{"compound": "a free-standing (111) film of 6 cation layers cut from polar orthorhombic (Pca21) Hf0.5Zr0.5O2", "system": "polar axis c, Hf and Zr in alternate planes, with 1 × (OH⁻ added on the positive face and H⁺ added on the negative face), doped with 2 La for Hf and 1 O vacancy per 45 Å² cell, dopants in the outermost cation layer at the polarization's negative face", "method": "r2SCAN+rVV10", "remark": "not checked against measurements", "solution energy (taking up hexagonal La2O3 and giving off monoclinic HfO2) [eV per La]": -0.750}
{"compound": "freestanding (111)-oriented HfO2 thin film 6 cation layers thick, cut from the ferroelectric orthorhombic Pca2_1 phase", "system": "P ∥ c, 1 OH⁻ (positive face) and 1 H⁺ (negative face) per 45 Å² cell, with 2 La in place of Hf and 1 missing O, dopants in the −P face's outermost cation layer", "method": "one-shot HSE06 on r2SCAN+rVV10 orbitals and geometries", "remark": "not checked against measurements; includes a lasting rearrangement of the host", "solution energy (taking up hexagonal La2O3 and giving off monoclinic HfO2) [eV per La]": -0.686}